Calculated properties

When MgAu2Al (space group P63/mmc) (under uniaxial strain of -1% in the [0001] direction) is calculated with EAM (force field), the energy difference ΔE with respect to the unstrained lattice is 0.689 meV per atom and the uniaxial normal stress (compression negative) is -1.169 GPa.